First-principles data

Within r²SCAN+rVV10, Ca1 F6 Pd1 [R-3, no. 148] is found to have a total magnetic moment per atom of 0.00 μ_B/atom.
BaV2(P2O7)2 [P-1] was studied in r²SCAN+U (remark: the magnetic order is undecided), where its total magnetic moment per atom equals 0.19 μ_B/atom.
Within r²SCAN+rVV10, Sc1 Se2 Y1 [R3m, no. 160] is found to have a total magnetic moment per atom of 0.00 μ_B/atom.
Within r²SCAN+U, Mg1 Mn1 Te2 [P-4m2, no. 115] is found to have a total magnetic moment per atom of 0.00 μ_B/atom.
Hf3 Pt3 Zn2 [P6$_3$/mcm, no. 193] was studied in r2SCAN, where its total magnetic moment per atom equals 0.00 μ_B/atom.
hexagonal La2O2S [P-3m1] was studied in r2SCAN, where its total magnetic moment per atom equals 0.00 μ_B/atom.
Co1 Mn3 Si4 [R3, no. 146] was studied in r2SCAN, where its total magnetic moment per atom equals 0.78 μ_B/atom.
Within r2SCAN, Co1 Ge1 Mg1 [P4/nmm, no. 129] (remark: the magnetic order is undecided) is found to have a total magnetic moment per atom of 0.00 μ_B/atom.
Within r2SCAN, Mn4FeGe [Cmmm] is found to have a total magnetic moment per atom of 0.00 μ_B/atom.
Hg1 Sn1 Te4 Tl2 [I-42m, no. 121] was studied in r²SCAN+rVV10, where its total magnetic moment per atom equals 0.00 μ_B/atom.
ordered Hg$_{0.25}$Cd$_{0.75}$Te [I-42m, no. 121] was studied in r²SCAN+rVV10, where its total magnetic moment per atom equals 0.00 μ_B/atom.
Within HSE06, hexagonal lithium zinc antimonide [P6$_3$mc, no. 186] is found to have a total magnetic moment per atom of 0.00 μ_B/atom.